{"compound": "ordered Cd0.25Hg0.5Zn0.25S", "space_group": "P3m1", "system": "(11-20) face, 10.1 Å film", "method": "HSE06 hybrid DFT", "EA [eV]": 4.31}
{"compound": "PbZnTe2", "system": "neutral Te vacancy (next to 3 Pb) in a sheet, 36-atom cell", "method": "r2SCAN meta-GGA", "remark": "doubtful", "EA [eV]": 4.56}
{"compound": "Fr2TlAlF6", "space_group": "Fm-3m", "system": "(110) face, 6.4 Å film", "method": "r2SCAN meta-GGA", "EA [eV]": 1.44}
{"compound": "Sr2MgBi2", "space_group": "Cmc21", "system": "(110) face, 14.1 Å film", "method": "optPBE-vdW", "EA [eV]": 2.87}
{"compound": "NaCoNi2O6", "space_group": "C2/m", "system": "(010) face, 12.5 Å film", "method": "DFT (PBEsol)", "EA [eV]": 5.42}
{"compound": "CsNa2TaS4", "space_group": "I-42m", "system": "(100) face, 10.8 Å film", "method": "HSE06 hybrid DFT", "EA [eV]": 3.02}
{"compound": "InSb2S4F", "system": "Ge substituting for Sb (5-fold site) in a sheet, 1 in 8", "method": "r2SCAN+D3(BJ)-ATM", "remark": "doubtful", "EA [eV]": 5.02}
{"compound": "KCuTe", "system": "(11-20)-oriented film, about 11 Å thick (on the ordered crystal's own axes), with Na for the outermost K", "method": "HSE06 hybrid DFT", "EA [eV]": 2.86}
{"compound": "Li2CaAg2As2", "space_group": "R-3m", "system": "(10-11) face, 11.2 Å film", "method": "r2SCAN+SOC", "EA [eV]": 3.23}
{"compound": "ordered CdS0.5Se0.5", "space_group": "P3m1", "system": "(11-20) face, 6.3 Å film", "method": "r2SCAN meta-GGA", "EA [eV]": 3.91}
{"compound": "MgZn2S3", "space_group": "Imm2", "system": "(010) face, 17.4 Å film", "method": "sX-LDA", "EA [eV]": 3.83}
{"compound": "Ba2PN3", "space_group": "Cmcm", "system": "(110) face, 10.9 Å film", "method": "HSE06 hybrid DFT", "EA [eV]": 1.25}
{"compound": "RhTeCl", "space_group": "C2/m", "system": "two-dimensional structure, 1 layer", "method": "HSE06+D3(BJ)", "EA [eV]": 4.14}
{"compound": "KMnCl3", "space_group": "P21/m", "system": "(001) face, 8.0 Å film", "method": "HSE06 hybrid DFT", "remark": "not the ground state", "EA [eV]": 1.97}
{"compound": "ordered In0.8Al0.2P0.4Sb0.6", "space_group": "Cm", "system": "(010) face, 4.4 Å film", "method": "r2SCAN meta-GGA", "EA [eV]": 3.61}
{"compound": "ScNiP", "space_group": "Pnma", "system": "(010) face, 7.4 Å film", "method": "r2SCAN meta-GGA", "EA [eV]": 3.87}
{"compound": "ZrP2O6F2", "system": "sheet", "method": "r2SCAN+D3(BJ)-ATM", "EA [eV]": 3.40}
{"compound": "InGaNAs", "space_group": "Cm", "system": "(010) face, 3.7 Å film", "method": "rev-vdW-DF2", "EA [eV]": 3.90}
{"compound": "α-cristobalite GeO2", "space_group": "P41212", "system": "(100) surface, 5.0 Å film", "method": "r2SCAN+rVV10", "EA [eV]": 4.47}
{"compound": "Bi2InS4Cl", "space_group": "C2/m", "system": "(010) face, 3.9 Å film", "method": "DFT-LDA", "EA [eV]": 4.28}
{"compound": "TiRuO3", "space_group": "P21/m", "system": "(001) face, 13.4 Å film", "method": "SOGGA", "EA [eV]": 4.66}
{"compound": "HfTi2SiC4", "space_group": "P3m1", "system": "(11-20) face, 6.7 Å film", "method": "r2SCAN meta-GGA", "EA [eV]": 3.02}
{"compound": "Cd2SnBr6", "space_group": "C2/m", "system": "two-dimensional structure, 1 layer", "method": "HISS+SOC", "EA [eV]": 3.28}
{"compound": "SnHgS2", "space_group": "P-3m1", "system": "(11-20) face, 9.1 Å film", "method": "TM", "EA [eV]": 4.56}
{"compound": "ordered MoSSe0.5Te0.5", "system": "Br on the Se site (BrSe) in a sheet, 1 in 6", "method": "HSE06 hybrid DFT", "remark": "doubtful", "EA [eV]": 3.64}
{"compound": "P2S3", "space_group": "Pmn21", "system": "two-dimensional structure, 1 layer", "method": "HSE06+D3", "EA [eV]": 3.17}
{"compound": "Ba2InO3Cl", "space_group": "P4/nmm", "system": "(100) face, 6.3 Å film", "method": "r2SCAN meta-GGA", "EA [eV]": 2.62}
{"compound": "K4InBr5", "space_group": "I4/m", "system": "(001) face, 13.1 Å film", "method": "PBEsol+D3", "EA [eV]": 1.64}
{"compound": "LiCl2", "space_group": "P-1", "system": "(100) face, 14.0 Å film", "method": "BLYP+D3", "EA [eV]": 4.06}
{"compound": "Al2SiS", "space_group": "I-42d", "system": "(110) face, 15.7 Å film", "method": "HISS", "EA [eV]": 4.28}
{"compound": "SrZnBiSb", "space_group": "I4/mmm", "system": "(100) surface, 4.5 Å film", "method": "DFT (PBEsol)", "EA [eV]": 3.94}
{"compound": "MgCd2STe2", "space_group": "Cm", "system": "(010) face, 8.8 Å film", "method": "HSE06 hybrid DFT", "EA [eV]": 3.51}